r2SCAN gives Al on Si's site next to C on O's site in α-quartz SiO2 (P3221) (charge +1) an atoms-in-molecules (AIM) charge of one oxygen atom 1.6 Å from the defect's center of -1.30 e, an atoms-in-molecules (AIM) charge of one oxygen atom 1.9 Å from the defect's center of -1.59 e, an atoms-in-molecules (AIM) charge of one oxygen atom 2.1 Å from the defect's center of -1.62 e, an atoms-in-molecules (AIM) charge of one silicon atom 2.7 Å from the defect's center of 3.12 e, an atoms-in-molecules (AIM) charge of one oxygen atom 2.9 Å from the defect's center of -1.66 e and an atoms-in-molecules (AIM) charge of one oxygen atom 3.2 Å from the defect's center of -1.61 e.
r²SCAN+rVV10 predicts that the reaction H2O(g) → O(surface) + H2(g) on O/Ru(0001) with 23.8 O atoms nm⁻² adsorbed on the originally clean surface (0.76 nm² supercell) (remark: this method missed its lab check; a rebuilt layer, which a real surface needn't reach; r2SCAN+rVV10's magnetism here may be an artefact) has an average ΔE of reaction over the coverage range from zero to the present coverage of 0.66 eV.
HSE06 on r²SCAN geometries predicts that an O atom (bonded to 2 Ga and 1 Zn; 2.56 Å from the defect) at an O vacancy (charge +2; the missing O was bonded to 1 In, 1 Ga and 1 Zn; nearest metals In at 2.3 Å, Zn at 2.4 Å, Ga at 2.7 Å, Zn at 2.9 Å and Zn at 3.5 Å) in a-InGaZnO₄ at a low density of 4.75 g/cm³ (remark: such values missed their lab check; a learned potential made the glass; includes a lasting rearrangement of the glass) has a ¹⁷O QCC (C_Q) of 6.05 MHz.
r²SCAN+rVV10 predicts that a surface O atom (bonded to 2 Hf, and to Hf of the adsorbate; 0.6 Å below the adsorbate-free surface's top heavy atom) beside the adsorbed product of the step (O)2HfCl2* + H2O → (O)2HfCl(OH)* + HCl (earlier: HfCl4 binds at O-H and loses Cl as HCl, then the grafted group loses Cl as HCl to another O-H) on OH-terminated m-HfO₂(-111) (terminal OH: 2.3 nm⁻², bridging OH: 2.3 nm⁻²) (θ = 0.76 nm⁻²) (remark: the product may have lower forms) has a minimum O–Hf bond length of 2.08 Å, a d_max(O–Hf) of 2.27 Å and a bond length between surface O and adsorbate Hf of 1.91 Å.
rev-vdW-DF2 gives the reaction MoO2Br* → MoO2* + Br* on Mo(321) a dTS(Mo-Br), breaking bond of 3.00 Å, an abs(ν_imag) at the TS, rigid slab of 38 cm-1, a transition-state net Bader charge of the adsorbate of -2.03 e and a ZPE(TS) − ZPE(reactant state) of -0.01 eV.
HSE06 predicts that the In_Si–Al_Si pair in c-Si (charge -1, spin 1/2, about C3v symmetry, nucleus: Si with 4 Si at 2.35 to 2.36 Å, 3.68 Å from the atom with the most spin, mean of 3 alike) (remark: the isotropic part lacks core polarization) has a smallest-magnitude principal value of the ²⁹Si hyperfine tensor of -16.4 MHz, a median-magnitude eigenvalue of A(²⁹Si) of -17.0 MHz and a silicon-29 hyperfine interaction along the principal axis of strongest coupling of -27.1 MHz.